{"formula": "MoW₃", "sg": "Fm3̄m", "case": "ε_biax = +1% in the (001) plane", "xc": "DFT (PBE)", "calculated band gap [eV]": 0.00}